Computed values

[PET-OMat-S (machine-learned potential)] CaPtTe (space group I41md, No. 109): mean atomic volume = 25.5 A^3/atom
[PBEsol+U] BaMgAu2V2O8 (space group P-3): mean atomic volume = 13.7 A^3/atom